Simulation summary

| compound | case | functional | remark | result |
|---|---|---|---|---|
| amorphous In-Ga-Zn oxide (In:Ga:Zn = 3:2:1) | O atom (bonded to 2 In and 1 Ga; to 2 In and 2 Ga without the defect; 2.58 Å from the defect) at interstitial H (charge -1; as H on metal; nearest metals Ga at 1.7 Å, In at 2.1 Å, In at 2.1 Å, In at 2.9 Å and Ga at 3.2 Å) | HSE06 on r²SCAN geometries | such values missed their lab check; a learned potential made the glass; usually not the lowest form at this charge | ¹⁷O C_Q 2.75 MHz |
| a-In–Ga–Zn–O with cation ratio In:Ga:Zn = 1:3:6 | O atom (bonded to 1 In, 1 Ga and 1 Zn; 1.71 Å from the defect) at an O vacancy holding two H (charge +2; as one H on metal and a hydroxyl; the missing O was bonded to 4 Zn; nearest metals Zn at 1.8 Å, Zn at 2.1 Å, Zn at 2.7 Å, Zn at 2.9 Å and Ga at 3.5 Å) | LAK on r²SCAN geometries | such values missed their lab check; a learned potential made the glass | ¹⁷O C_Q 3.06 MHz |
| amorphous Ga-Zn oxide (Ga:Zn = 1:2) | O atom (bonded to 1 Ga and 3 Zn at 1.88 to 2.09 Å), defect-free, quenched sample 6 | r²SCAN with semicore states | such values missed their lab check; a learned potential made the glass | ¹⁷O C_Q 1.59 MHz |
| amorphous In-Ga-Zn oxide (In:Ga:Zn = 1:4:1) | O atom (bonded to 2 In and 2 Ga; 3.39 Å from the defect) at an O vacancy (charge 0; the missing O was bonded to 3 In and 1 Ga; nearest metals Ga at 1.6 Å, In at 1.8 Å, In at 2.6 Å, In at 2.7 Å and Ga at 3.2 Å) | HSE06 on r²SCAN geometries | such values missed their lab check; a learned potential made the glass | ¹⁷O C_Q -2.50 MHz |
| a-In–Ga–Zn–O with cation ratio In:Ga:Zn = 2:1:3 | O atom (bonded to 2 In and 2 Zn; 3.20 Å from the defect) at an O vacancy with one H 3.6 Å away (charge -1; as H on metal; the missing O was bonded to 1 In, 2 Ga and 1 Zn; the metals nearest to the vacant site are Ga at 1.3 Å, In at 1.7 Å, Zn at 2.7 Å, Ga at 3.1 Å and Zn at 3.3 Å) | DFT (r2SCAN) | such values missed their lab check; a learned potential made the glass; metals trap two of the electrons, and in HSE06 such forms are almost never as stable as charge +1 | ¹⁷O C_Q 2.96 MHz; asymmetry parameter η of the electric field gradient tensor 0.59 |
| a-Ga2O3 | O atom (bonded to 3 Ga; 3.25 Å from the defect) at interstitial H (charge -1; as a hydroxyl; nearest metals Ga at 2.5 Å, Ga at 2.5 Å, Ga at 2.8 Å, Ga at 2.9 Å and Ga at 3.1 Å) | DFT (r2SCAN) | such values missed their lab check; a learned potential made the glass; metals trap two of the electrons | ¹⁷O C_Q 5.99 MHz; asymmetry parameter η of the electric field gradient tensor 0.33 |
| amorphous In-Zn oxide (In:Zn = 1:1) | O atom (bonded to 2 In and 2 Zn; 3.52 Å from the defect) at interstitial H (charge -1; as H on metal; nearest metals Zn at 1.7 Å, In at 1.9 Å, Zn at 2.9 Å, Zn at 3.3 Å and Zn at 3.4 Å) | DFT (r2SCAN) | such values missed their lab check; a learned potential made the glass; usually not the lowest form at this charge; includes a lasting rearrangement of the glass | ¹⁷O C_Q -3.48 MHz; asymmetry parameter η of the electric field gradient tensor 0.31 |
| indium gallium oxide (amorphous, 1 In per 2 Ga) | O atom (bonded to 2 In and 1 Ga; 3.03 Å from the defect) at an O vacancy holding two H (charge 0; as two H on metals; the missing O was bonded to 2 In and 1 Ga; nearest metals Ga at 1.9 Å, Ga at 2.7 Å, In at 2.9 Å, Ga at 3.2 Å and In at 3.3 Å) | DFT (r2SCAN) | such values missed their lab check; a learned potential made the glass | ¹⁷O C_Q 6.02 MHz; asymmetry parameter η of the electric field gradient tensor 0.30 |